{"compound": "Pt15Sc16RhO56", "space_group": "R-3m", "method": "r2SCAN meta-GGA", "mean atomic volume [A^3/atom]": 10.9}
{"compound": "TlC4N4H2", "space_group": "C2/c, no. 15", "method": "HSE06 hybrid DFT", "computed min. direct gap [eV]": 4.03}
{"compound": "PdBi", "space_group": "P63/mmc", "system": "(11-22) surface", "method": "r2SCAN meta-GGA", "r²SCAN adsorption energy of H [eV]": 0.12, "r²SCAN adsorption energy of S [eV]": -0.28, "E_ads(H) − E_ads(S) (r2SCAN) [eV]": 0.40}
{"compound": "Co6Ga5Ge", "space_group": "Cmmm, no. 65", "method": "r2SCAN, from the Fermi surface", "average unscreened plasma frequency [eV]": 4.24}
{"compound": "Lu2Te4O11", "space_group": "C2/c, no. 15", "method": "r2SCAN meta-GGA", "formation energy from the elements [eV per atom]": -1.97}
{"compound": "Y4Se3", "space_group": "Cmmm", "method": "r2SCAN meta-GGA", "E_surf for the lowest-energy termination of the most easily formed face [J/m^2]": 0.39, "Φ (lowest-energy face, lowest-energy termination) [eV]": 2.99}
{"compound": "Fe2Ni5Ga(001) surface", "space_group": "P4/mmm, no. 123", "method": "r2SCAN meta-GGA", "surface energy per unit area [J/m^2]": 2.03}
{"compound": "Rb2HfW3O12", "space_group": "R-3m, no. 166", "method": "r2SCAN meta-GGA", "net magnetization [μB per atom]": 0.00}
{"compound": "Mg15HgGa8P8N32", "space_group": "P1, no. 1", "method": "r2SCANh", "mean atomic volume [A^3/atom]": 11.0}
{"compound": "K2CuVSe4", "space_group": "Fddd, no. 70", "method": "r2SCAN meta-GGA", "static permittivity εs in the screened Coulomb potential of a point charge": 8.7}
{"compound": "Cu2MgO3", "space_group": "Pmmn", "method": "r2SCAN meta-GGA", "crystal density [g cm⁻³]": 5.54, "E_compound − E_competing phases [meV/atom]": 35, "E_coh per atom [eV per atom]": 4.47}
{"compound": "Zr5Sn3C(10-10) surface", "space_group": "P6_3/mcm, no. 193", "method": "GGA-PBEsol", "work function [eV]": 4.32}